[LAK on r²SCAN geometries] amorphous InGaZnO_x (In/Ga/Zn molar ratio 2/3/1), O atom (bonded to 1 In, 1 Ga and 1 Zn; to 1 In and 2 Ga without the defect; 2.58 Å from the defect) at interstitial H (charge -1; as H on metal; nearest metals Ga at 1.6 Å, Zn at 1.7 Å, Ga at 2.5 Å, Ga at 3.0 Å and In at 3.0 Å) (remark: such values missed their lab check; a learned potential made the glass; usually not the lowest form at this charge; includes a lasting rearrangement of the glass; the sign means little, as η is near 1): quadrupole coupling C_Q of ¹⁷O = 3.83 MHz
[GGA-PBEsol] 8-formula-unit anatase TiO2 cell containing 2 Sc_Ti and 2 Cl_O, lowest-energy arrangement identified, zero stress, space group P1, ideal anatase setting with a ≤ b, monodomain, clamped (constant-strain) response at 0 K (remark: the same calculation in r2SCAN+rVV10 missed its lab check): permittivity between fields of ±1 MV/cm (along b) = 38.1, polarization induced by 1 MV/cm (along b, in the stiffer sense) = 3.28 μC/cm², energy density stored at 1 MV/cm (along b, in the stiffer sense) = 1.61 J/cm³, polarization induced by 1 MV/cm (along b, in the softer sense) = 3.30 μC/cm², energy density stored at 1 MV/cm (along b, in the softer sense) = 1.63 J/cm³
[rev-vdW-DF2//r²SCAN+rVV10] bare Ru(0001) surface, reaction MoCl5 → MoCl4* + Cl* at a full inhibitor layer of bis(dimethylamino)dimethylsilane (bound by SiMe2(NMe2)2 → SiC6H17N2* + ½ H2; 1.9 per nm²), 1.57 nm² of surface per supercell (remark: not checked against measurements; an unconfirmed saddle; the inhibitors move aside, over an unknown barrier): transition-state energy (relative to the separated reactants) = -3.91 eV, shift of the transition-state energy by the inhibitor (inhibited less uninhibited surface, each at its best site) = 1.17 eV
[r²SCAN+rVV10] vacancy-compensated Sc-doped Pca2₁ ZrO2, Sc on 6.25% of cation sites and vacancies on 1.56% of O sites, no applied stress, one SQS realization with cell contents Zr30Sc2O63: mean Born effective charge of Sc = 3.95 e, mean Born effective charge of Zr = 5.35 e, mean Born effective charge of O = -2.67 e